Simulation summary

When adsorbed AlH$_{2}$(N(CH$_{3}$)$_{2}$) on W(110) is calculated with rev-vdW-DF2, the shortest bond from adsorbate Al to surface W is 2.58 Å, the shortest bond from adsorbate N to surface W is 2.37 Å, the shortest bond from adsorbate H to surface W is 1.86 Å, the Al-N bond length within the adsorbate is 1.91 Å, the C-N bond length within the adsorbate is 1.48 Å and the Al-H bond length within the adsorbate is 1.78 Å.